formula, case, theory, remark, "In 1s binding energy shift in the initial-state approximation, relative to the In mean in the pristine film [eV]", "initial-state contribution to the In 1s binding energy shift, referenced to the same atom with no defect present [eV]"
am-In2O3, "In atom (bonded to 6 O; 3.83 Å from the defect) at an O vacancy (charge +2; the missing O was bonded to 3 In; nearest metals In at 2.5 Å, In at 2.9 Å, In at 3.2 Å, In at 3.6 Å and In at 3.8 Å)", DFT-r2SCAN, "not checked against measurements; a learned potential made the glass; includes a lasting rearrangement of the glass; without the cell's charged background, about 0.2 eV higher per unit of positive charge; with the core hole its sign may differ", -0.29, 0.01